First-principles data

PBEsol on HSE06 geometries predicts that Sc on Hf's site next to Sc on Hf's site in monoclinic HfO2 (space group P21/c) (charge -1, spin 1/2, about C1 symmetry, nucleus: O with 3 Hf at 2.04 to 2.18 Å, 2.71 Å from the atom with the most spin) (remark: this charge is never the stable one; the sign means little, as η is near 1) has a ¹⁷O quadrupole coupling constant of 1.20 MHz.